First-principles data

MACE-MPA-0 (machine-learned potential) predicts that BeCu2SnTe4 (space group I-4, #82) (-2.4% [100] uniaxial strain) (remark: without LO-TO splitting) has a maximum zone-center phonon frequency (no LO-TO splitting) of 441 cm^-1.
SevenNet-0 (machine-learned potential) gives RbRhO2 (space group R-3m, #166) (remark: without LO-TO splitting) a maximum zone-center phonon frequency (no LO-TO splitting) of 406 cm^-1.
SevenNet-l3i5 (machine-learned potential) predicts that CeIrPt (space group Imma, #74) (remark: without LO-TO splitting) has a maximum zone-center phonon frequency (no LO-TO splitting) of 205 cm^-1.
HISS gives FeCoNi2 (space group P4/mmm) (remark: doubtful: it relaxed to a cell whose proportions differ from the given one's by over 8%; without LO-TO splitting) a maximum zone-center phonon frequency (no LO-TO splitting) of 301 cm^-1.
DFT (PBEsol) predicts that Nb4Ru (space group I4/m, #87) (remark: without LO-TO splitting) has a maximum zone-center phonon frequency (no LO-TO splitting) of 258 cm^-1.
DFT (PBEsol) gives TeO3 (tellurium trioxide) (space group P6322, #182) (remark: without LO-TO splitting) a maximum zone-center phonon frequency (no LO-TO splitting) of 759 cm^-1.
MACE-MPA-0 (machine-learned potential) gives Pb2Cd2S3Te (space group Pm, #6) (remark: without LO-TO splitting) a maximum zone-center phonon frequency (no LO-TO splitting) of 244 cm^-1.
Stillinger-Weber (force field) predicts that HgZnSeTe (space group P3m1) (remark: without LO-TO splitting) has a maximum zone-center phonon frequency (no LO-TO splitting) of 308 cm^-1.